At the HSE06 ΔSCF on r2SCAN geometries level, interstitial H next to interstitial H in wurtzite BeO (P63mc) (charge 0, atom: Be with 1 H at 1.61 Å and 4 O at 1.62 to 1.72 Å, 1.6 Å from the defect) (remark: such values missed their lab check, which had only other elements) shows a binding-energy shift of the Be 1s photoemission peak from its position in the defect-free material of 0.49 eV.